Computed values

1. RuO4(ads) → RuO3(ads) + O(ads) on Ru(0001) at a NH precoverage of 7.9 nm⁻², A = 1.02 nm²: harmonic transition-state theory on r2SCAN+rVV10//rev-vdW-DF2 (remark: the same calculation in rev-vdW-DF2 missed its lab check on clean surfaces' barriers; the layer rearranges into a higher form than its reference, and a lower one may exist; may be too fast, as any rise to the separated fragments isn't counted) log10 of the reactive uptake coefficient at 300 °C, excluding site blocking by the layer 0.0
2. elementary step N2H4* → NH2NH* + H* over Mo(110) in the presence of 1.1 adsorbed PhEt molecules per nm², 1.75 nm² cell, PhEt: ethylbenzene: harmonic transition-state theory on rev-vdW-DF2 (remark: this method missed its lab check on clean surfaces' barriers; any barrier to entering the layer is left out) log10 of the reactive uptake coefficient at 300 °C, excluding site blocking by the layer 0.0
3. reaction Ru(acac)2(CO)2* → Ru(CH3C(O)CC(CH3)O)(acac)(CO)2* + H* on Al-terminated RuAl(100) precovered with 1.9 acac per nm², 1.61 nm² cell, acac: acetylacetonate: harmonic transition-state theory on r2SCAN+rVV10//rev-vdW-DF2 (remark: the same calculation in rev-vdW-DF2 missed its lab check on clean surfaces' barriers; the barrier may be too high, as the path starts above the reactants' lowest state; any barrier to entering the layer is left out; may be too fast, as any rise to the separated fragments isn't counted) log10 of the reactive uptake coefficient at 300 °C, excluding site blocking by the layer 0.0
4. reaction H2* → 2 H* on Si-terminated tetragonal MoSi2(112) precovered with 16.9 Si per nm², A = 1.24 nm²: harmonic transition-state theory on optB88-vdW//rev-vdW-DF2 (remark: the same calculation in rev-vdW-DF2 missed its lab check on clean surfaces' barriers; the layer has a lower arrangement that the search missed; the surface itself rearranges; counts from the reactant's rearranged layer) log10 of the probability of reaction per surface impingement from the gas at 300 °C -7.8